Calculated properties

Formula, Symmetry, System, Functional, Remark, Electron effective mass m* [mₑ], observed
Ga₃AlP₄, #160, -, r2SCAN+rVV10, -, 0.41, -
MgZn₄O₅, #119, under biaxial strain of -3% in the (100) plane, DFT (LDA), -, 0.17, -
YScAlN₃, #44, under biaxial strain of +1.2% in the (001) plane, DFT (PBEsol), doubtful, 0.29, -
rhombohedral ScCuO₂, -, at 1.5 GPa, DFT (LDA), -, 0.66, -
tetragonal Cu₂HgI₄, -, +2.4% biaxial (100) strain at constant perpendicular cell length, DFT (LDA), -, 0.17, -
Mg₂Pb₂SeTe₃, #42, -, GLLB-SC, -, 0.45, -
Ge2Bi2Te5, R3m, +0.75% biaxial strain in the (0001) plane, rev-vdW-DF2, doubtful: the gap is so narrow that the bands may be inverted, 0.19, -
cubic perovskite BaTiO₃, -, uniaxially strained by +1.5% along [110], DFT (PBEsol), -, 0.57, unstrained BaTiO3 (P4mm): electron mass = 6.5 m_e
W₃MoSe₄Te₄, #25, uniaxially strained by +2% along [001], PBE+D3(BJ), doubtful, 0.47, -
BaZnOSe, #6, -, DFT (r2SCAN), -, 0.43, -
Hf₂PbSiO₈, #119, -, mBJ, -, 0.87, -
W₂MoO₉, #65, uniaxially strained by +1% along [010], DFT (PBEsol), doubtful: the gap is so narrow that the bands may be inverted, 0.22, -
BaCaTi₂O₆, #123, strained +6.75% in shear between [110] and [001], rev-vdW-DF2, -, 0.54, -
anti-Ruddlesden-Popper Sr4P2O, I4/mmm, +3% biaxial strain in the (001) plane, revPBE+D3(BJ), -, 0.32, -
Hg₂Zn₆S₇Se, #156, -, mBJ, -, 0.26, -
Sc₇InN₈, #10, uniaxially strained by -1.2% along [001], DFT (PBE), doubtful, 0.26, -